Compound	Symmetry	System	Functional	Remark	Result
CdS	P63mc, No. 186	Li_Cd at the (0001) I2 stacking fault, charge -1	r2SCAN meta-GGA	-	Bader charge of Li (on the site nearest the fault plane) 0.89 e; distance from Li to its nearest atom (on the site nearest the fault plane) 2.449 Å; Bader charge of Li (far from the fault) 0.89 e; distance from Li to its nearest atom (far from the fault) 2.45 Å
lithium interstitial in amorphous Si4O5N2	-	charge +1, mean over cells' lowest sites	r2SCAN meta-GGA	a learned potential made the glass	Bader charge of Li 0.93 e; net spin moment 0 μB
one Li atom on free-standing monolayer 1H-WSe2 with a vacancy of one W and three of its Se neighbours (cut from the upper face)	-	where it lands from below	r²SCAN+rVV10	-	Bader charge of Li 0.90 e; Hirshfeld moment of Li 0.01 μB; net spin moment 1 μB; shortest Li-Se distance 2.53 Å; shortest Li-W distance 2.95 Å
Li adatom on porous free-standing graphene lacking one six-atom ring, the 6 dangling-bond edge atoms each capped by one H	-	where it lands	r²SCAN+rVV10	-	Bader charge of Li 0.91 e; shortest Li-C distance 2.14 Å
extra Li atom in densified amorphous SiO2	-	charge +1, mean over cells' lowest sites	r2SCAN meta-GGA	the glass is a bond-switching model	Bader charge of Li 0.91 e; net spin moment 0 μB
an extra Li atom in amorphous TiO2	-	charge +1, mean over cells' lowest sites	r2SCAN meta-GGA	a learned potential made the glass	Bader charge of Li 0.92 e; net spin moment 0 μB
Al2Cu	I4/mcm, No. 140	substitutional Li impurity at the Cu site	r2SCAN meta-GGA	-	Bader charge of Li 0.80 e; magnetic moment of Li 0.0 μB; relaxation volume 1.7 Å³; shortest Li-Cu distance 2.36 Å; shortest Li-Al distance 2.59 Å
Ta2N	P-31m, No. 162	Li diffusion by exchange with a vacancy, on Ta's site, paired with a vacancy of Ta	r2SCAN meta-GGA	-	Bader charge of Li (at the transition state) 0.85 e; magnetic moment of Li (at the transition state) 0.0 μB; relaxation volume (at the transition state) -6.3 Å³; shortest Li-N distance (at the transition state) 2.03 Å; shortest Li-Ta distance (at the transition state) 2.62 Å